First-principles data

Formula  System  Method  Remark  Result
hydrogen-covered silicon (110) surface  reaction SiH4(g) + H* → SiH3* + H2(g) (exchange with a surface group; the molecule's Si atom gives one of its own H atoms to the leaving group, and takes the surface's) at a surface Si atom, 1.25 nm² slab cell  transition-state theory on rev-vdW-DF2//r2SCAN+rVV10  not checked against measurements  common logarithm of the barrier-crossing frequency per free site, in s⁻¹, from the gas at 1 Torr and 400 °C -10.0; common logarithm of the barrier-crossing frequency per free site, in s⁻¹, from the gas at 1 Torr and 600 °C -6.3; common logarithm of the barrier-crossing frequency per free site, in s⁻¹, from the gas at 1 Torr and 800 °C -3.9; common logarithm of the barrier-crossing frequency per free site, in s⁻¹, from the gas at 1 Torr and 1000 °C -2.3
uncovered monoclinic ZrO2 (001)  etch step *Zr + *OH + HF(g) → *Zr-F + H2O(g) (HF turning OH into H2O; once the site has reacted with 1 HF), lateral cell area of 1.07 nm²  transition-state theory on HSE06-D3(BJ)//r2SCAN+rVV10  not checked against measurements; a barrierless path may exist; a lower path may exist; the products lie above the transition state; the surface is metastable, as it has a lower form  log10 of the gas-surface reaction rate per open site in s⁻¹ at 1 Torr and 250 °C, gas phase as the initial state 3.7; log10 of the gas-surface reaction rate per open site in s⁻¹ at 1 Torr and 600 °C, gas phase as the initial state 3.3; log10 of the rate constant (s⁻¹) from the adsorbed state at 25 °C 3.0; log10 of the rate constant (s⁻¹) from the adsorbed state at 250 °C 7.3; log10 of the rate constant (s⁻¹) from the adsorbed state at 600 °C 9.5
otherwise H-covered Si(001)-2×1  reaction SiH2Cl2(g) → SiH2Cl* + Cl* (dissociative adsorption; SiH2Cl goes to the Ge atom and Cl to the Si atom) at the two atoms of one dimer (bare Si and bare Ge), 2.36 nm² cell  transition-state theory on rev-vdW-DF2//r2SCAN+rVV10  r2SCAN+rVV10 missed its lab check on barriers  common logarithm of the barrier-crossing frequency per free site, in s⁻¹, from the gas at 1 Torr and 400 °C 2.2; common logarithm of the barrier-crossing frequency per free site, in s⁻¹, from the gas at 1 Torr and 600 °C 2.0; common logarithm of the barrier-crossing frequency per free site, in s⁻¹, from the gas at 1 Torr and 800 °C 1.9; common logarithm of the barrier-crossing frequency per free site, in s⁻¹, from the gas at 1 Torr and 1000 °C 1.9; log10 of the rate constant in s⁻¹ from the adsorbed state at 400 °C 10.5; log10 of the rate constant in s⁻¹ from the adsorbed state at 600 °C 10.8
clean adatom-covered Ge(111)-(2×2) surface  reaction Si2H6(g) → Si2H5* + H* (dissociative adsorption; Si2H5 goes to the Ge rest atom and H to the Ge adatom) at an adatom and the nearest rest atom (bare Ge and bare Ge), 1.66 nm² slab cell  transition-state theory on RPBE//r2SCAN+rVV10  r2SCAN+rVV10 missed its lab check on barriers; a lower path may exist  common logarithm of the barrier-crossing frequency per free site, in s⁻¹, from the gas at 1 Torr and 300 °C -7.7; common logarithm of the barrier-crossing frequency per free site, in s⁻¹, from the gas at 1 Torr and 400 °C -6.3; common logarithm of the barrier-crossing frequency per free site, in s⁻¹, from the gas at 1 Torr and 500 °C -5.2
bare rutile TiO2(110)  etch step CH3Cl(g) → CH3 (on 1 O) + Cl (on 1 Ti) (CH3Cl breaking its C-Cl bond), 1.15 nm² cell  transition-state theory on RPBE//r2SCAN+rVV10  not checked against measurements; sensitive to the slab's thickness  log10 of the gas-surface reaction rate per open site in s⁻¹ at 1 Torr and 25 °C, gas phase as the initial state -34.2; log10 of the gas-surface reaction rate per open site in s⁻¹ at 1 Torr and 250 °C, gas phase as the initial state -18.8; log10 of the gas-surface reaction rate per open site in s⁻¹ at 1 Torr and 600 °C, gas phase as the initial state -10.4
α-cristobalite SiO2(101) surface with 4.9 single silanols/nm²  etch step (*O)3Si(SH) + H2O(g) → (*O)2Si(OH)(SH) + *OH (H2O breaking the Si-O back bond), periodic slab with a lateral area of 1.63 nm²  transition-state theory on HSE06-D3(BJ)//r2SCAN+rVV10 with a ωB97M-V cluster correction  r2SCAN+rVV10 missed its lab check on barriers  log10 of the elementary-step rate per free surface site in s⁻¹ from the gas at p = 1 Torr and T = 25 °C -21.0; log10 of the elementary-step rate per free surface site in s⁻¹ from the gas at p = 1 Torr and T = 250 °C -11.4; log10 of the elementary-step rate per free surface site in s⁻¹ from the gas at p = 1 Torr and T = 600 °C -6.1; log10 of the rate constant in s⁻¹ for reaction from the adsorbed state at 25 °C -19.3; log10 of the rate constant in s⁻¹ for reaction from the adsorbed state at 250 °C -6.2; log10 of the rate constant in s⁻¹ for reaction from the adsorbed state at 600 °C 0.8
β-Si3N4(0001) slab capped with 6.0 NH2/nm² and 6.0 NH/nm²  etch step (*N)2(*NH)SiF + H2O(g) → (*N)2SiF(OH)···*NH2 (H2O adding across the Si-N back bond (to *NH); biaxially strained by -4%), periodic slab with a lateral area of 1.38 nm²  transition-state theory on HSE06-D3(BJ)//r2SCAN+rVV10  r2SCAN+rVV10 missed its lab check on barriers  log10 of the elementary-step rate per free surface site in s⁻¹ from the gas at p = 1 Torr and T = 25 °C -24.1; log10 of the elementary-step rate per free surface site in s⁻¹ from the gas at p = 1 Torr and T = 250 °C -13.1; log10 of the elementary-step rate per free surface site in s⁻¹ from the gas at p = 1 Torr and T = 600 °C -7.2; log10 of the rate constant in s⁻¹ for reaction from the adsorbed state at 25 °C -20.7; log10 of the rate constant in s⁻¹ for reaction from the adsorbed state at 250 °C -7.1; log10 of the rate constant in s⁻¹ for reaction from the adsorbed state at 600 °C 0.1
fluorinated β-Ga2O3(010), with 2.9 terminal F and 8.7 bridging F per nm²  etch step HBr(g) → Br (on 1 Ga) + H (on 1 O) (HBr splitting its H-Br bond, starting over Ga and O), periodic slab with a lateral area of 1.37 nm²  transition-state theory on rev-vdW-DF2//r2SCAN+rVV10  not checked against measurements; the surface is metastable, as it has a lower form  log10 of the elementary-step rate per free surface site in s⁻¹ from the gas at p = 1 Torr and T = 250 °C 4.0; log10 of the elementary-step rate per free surface site in s⁻¹ from the gas at p = 1 Torr and T = 600 °C 3.4; log10 of the rate constant in s⁻¹ for reaction from the adsorbed state at 25 °C 5.4; log10 of the rate constant in s⁻¹ for reaction from the adsorbed state at 250 °C 8.5; log10 of the rate constant in s⁻¹ for reaction from the adsorbed state at 600 °C 10.1
clean Ge(001)-(2×1)  reaction PH3(g) → PH2* + H* (dissociative adsorption; PH2 goes to the Ge atom and H to the P atom) at the two atoms of one dimer (bare Ge and bare P), 2.56 nm² slab cell  transition-state theory on HSE06-D3(BJ)//r2SCAN+rVV10  r2SCAN+rVV10 missed its lab check on barriers; its electronic state is in doubt  common logarithm of the barrier-crossing frequency per free site, in s⁻¹, from the gas at 1 Torr and 300 °C 2.9; common logarithm of the barrier-crossing frequency per free site, in s⁻¹, from the gas at 1 Torr and 400 °C 2.8; common logarithm of the barrier-crossing frequency per free site, in s⁻¹, from the gas at 1 Torr and 500 °C 2.8
H-precovered 4H-SiC(0001) surface with bilayer steps, bare only where the reaction needs open sites  reaction N2(g) → N2* (addition to dangling bonds; one N atom bonds to each site) at an atom of a step's edge and a top atom bonded to it (bare C and bare Si), 2.62 nm² slab cell  transition-state theory on ωB97M-V//r2SCAN+rVV10  r2SCAN+rVV10 missed its lab check on barriers  common logarithm of the barrier-crossing frequency per free site, in s⁻¹, from the gas at 1 Torr and 1100 °C -3.1; common logarithm of the barrier-crossing frequency per free site, in s⁻¹, from the gas at 1 Torr and 1350 °C -2.3; common logarithm of the barrier-crossing frequency per free site, in s⁻¹, from the gas at 1 Torr and 1600 °C -1.7
bare (111) face of CoSi2 whose outermost trilayer is Si–Co–Si  etch step SF6(g) → 3 F (each on 1 Si) + SF3 (near the surface, with no covalent bond to it), where the SF3 is held as a cation (SF6 breaking its S-F bond), lateral cell area of 1.10 nm²  transition-state theory on RPBE//r2SCAN+rVV10  not checked against measurements  log10 of the gas-surface reaction rate per open site in s⁻¹ at 1 Torr and 25 °C, gas phase as the initial state -8.3; log10 of the gas-surface reaction rate per open site in s⁻¹ at 1 Torr and 250 °C, gas phase as the initial state -3.2; log10 of the gas-surface reaction rate per open site in s⁻¹ at 1 Torr and 600 °C, gas phase as the initial state -0.3
AlN(0001) with 0.75 ML NH2 and 0.25 ML NH3 on the top-layer Al sites  etch step *Al + *NH2 + HF(g) → *Al-F + NH3(g) (HF turning NH2 into NH3), periodic slab with a lateral area of 1.00 nm²  transition-state theory on r2SCAN+rVV10  not checked against measurements; a higher saddle may lie on the way; the polar slab has an unscreened field; the saddle covers only a later part of the step  log10 of the elementary-step rate per free surface site in s⁻¹ from the gas at p = 1 Torr and T = 25 °C -12.3; log10 of the elementary-step rate per free surface site in s⁻¹ from the gas at p = 1 Torr and T = 250 °C -6.3; log10 of the elementary-step rate per free surface site in s⁻¹ from the gas at p = 1 Torr and T = 600 °C -3.2; log (base 10) of the forward rate constant in 1/s at 25 °C, with the barrier measured from the start of the path -15.4; log (base 10) of the forward rate constant in 1/s at 250 °C, with the barrier measured from the start of the path -3.4; log (base 10) of the forward rate constant in 1/s at 600 °C, with the barrier measured from the start of the path 2.9
clean surface of amorphous HfO2  etch step *HfBr + HBr(g) → *HfBr-Br + H (on 1 O) (HBr splitting its H-Br bond; once the site has reacted with 1 HBr), lateral cell area of 1.19 nm²  transition-state theory on RPBE//r2SCAN+rVV10  not checked against measurements; a barrierless path may exist; a lower path may exist; one patch of a glass that a learned potential made  log10 of the gas-surface reaction rate per open site in s⁻¹ at 1 Torr and 25 °C, gas phase as the initial state -11.1; log10 of the gas-surface reaction rate per open site in s⁻¹ at 1 Torr and 250 °C, gas phase as the initial state -5.7; log10 of the gas-surface reaction rate per open site in s⁻¹ at 1 Torr and 600 °C, gas phase as the initial state -2.7
clean (0001) facet of α-Al2O3  etch step *Al + *OH + HCl(g) → *Al-Cl + H2O(g) (HCl turning OH into H2O; once the site has reacted with 1 HCl), lateral cell area of 1.37 nm²  transition-state theory on RPBE//r2SCAN+rVV10  not checked against measurements; a barrierless path may exist; the barrier may be largely the molecule's release from another site; the products lie above the transition state  log10 of the gas-surface reaction rate per open site in s⁻¹ at 1 Torr and 250 °C, gas phase as the initial state 1.6; log10 of the gas-surface reaction rate per open site in s⁻¹ at 1 Torr and 600 °C, gas phase as the initial state 1.9; log10 of the rate constant (s⁻¹) from the adsorbed state at 25 °C 4.6; log10 of the rate constant (s⁻¹) from the adsorbed state at 250 °C 8.0; log10 of the rate constant (s⁻¹) from the adsorbed state at 600 °C 9.7
H-covered InP(001)-2×2  reaction Ga(CH3)3(g) + H* → Ga(CH3)2* + CH4(g) (exchange with a surface group; the molecule's C atom bonds to the surface group's H atom, and the rest of the molecule stays on the surface) at a surface P atom, one H on each dimer, 1.39 nm² cell  transition-state theory on r2SCAN+rVV10  not checked against measurements  common logarithm of the barrier-crossing frequency per free site, in s⁻¹, from the gas at 1 Torr and 400 °C 0.1; common logarithm of the barrier-crossing frequency per free site, in s⁻¹, from the gas at 1 Torr and 550 °C 0.2; common logarithm of the barrier-crossing frequency per free site, in s⁻¹, from the gas at 1 Torr and 700 °C 0.3; log10 of the rate constant in s⁻¹ from the adsorbed state at 400 °C 5.8; log10 of the rate constant in s⁻¹ from the adsorbed state at 550 °C 7.1; log10 of the rate constant in s⁻¹ from the adsorbed state at 700 °C 8.0
TiN(111), with a full layer of O in the places of the next N, and H on one O in three  etch step *Ti + *OH + HCl(g) → *Ti-Cl + H2O(g) (HCl turning OH into H2O), lateral cell area of 0.93 nm²  transition-state theory on r2SCAN+rVV10  not checked against measurements; a lower path may exist; a structure isn't fully relaxed; a surface atom is also pulled from its site; the products lie above the transition state  log10 of the gas-surface reaction rate per open site in s⁻¹ at 1 Torr and 25 °C, gas phase as the initial state -28.6; log10 of the gas-surface reaction rate per open site in s⁻¹ at 1 Torr and 250 °C, gas phase as the initial state -15.1; log10 of the gas-surface reaction rate per open site in s⁻¹ at 1 Torr and 600 °C, gas phase as the initial state -7.8; log10 of the rate constant (s⁻¹) from the adsorbed state at 25 °C -28.4; log10 of the rate constant (s⁻¹) from the adsorbed state at 250 °C -10.6; log10 of the rate constant (s⁻¹) from the adsorbed state at 600 °C -1.2